[DFT (PBEsol)] orthorhombic PtFe₅V₂ in C222, orthorhombic (remark: doubtful): density = 10.14 g/cm³, mean distance to the nearest neighbour = 2.496 Å, lattice constant a = 5.059 Å, lattice constant b = 7.342 Å, lattice constant c = 5.083 Å, mean distance from Pt to its 12 nearest neighbours = 2.569 Å